Simulation summary

When NaLaTi2O6 (sodium lanthanum titanate) in I-42m ((100)-plane biaxial strain: -1.2%) is calculated with DFT (PBE), the lattice constant c is 7.781 Å, the density is 5.058 g/cm³, the mean distance to the nearest neighbour is 2.061 Å, the shortest distance from Ti to its first shell of neighbours is 1.939 Å, the longest distance from Ti to its first shell of neighbours is 1.971 Å and the strain normal to the (100) plane is 0.918 %.

When β-cuprous chloride (under uniaxial strain of -1% in the [11-20] direction) is calculated with DFT (PBE), the lattice constant c is 6.340 Å, the density is 4.124 g/cm³, the mean distance to the nearest neighbour is 2.329 Å, the shortest distance from Cu to its first shell of neighbours is 2.329 Å, the longest distance from Cu to its first shell of neighbours is 2.358 Å and the mean transverse strain is 0.387 %. Experimentally, unstrained CuCl (F-43m) has a density of 4.1 g/cm³. Experimentally, unstrained CuCl (wurtzite, P63mc) has a = 3.91, c = 6.42 Å (298 K).